Calculated properties

[r2SCAN+U] Mn₆O₇F₅ in P1, no. 1: heat of formation = -2.26 eV per atom
[r2SCAN] MgTiTeO₆ in P3̄1c, no. 163: bulk modulus B = 130 GPa